AlCuK2P2 (No. 72) by DFT (PBE) -> enthalpy of formation -0.46 eV/atom
CdMgS4Si (No. 82) by HSEsol -> calculated E_g^dir 3.87 eV, crystallographic density D_x 3.12 g/cm³, energy above the convex hull of competing phases 67 meV/atom
AgCsO6Ru2 (No. 162) by r²SCAN+rVV10 -> enthalpy of formation -1.04 eV/atom
Heusler CaLi2Sn by DFT (r2SCAN) -> enthalpy of formation -0.58 eV/atom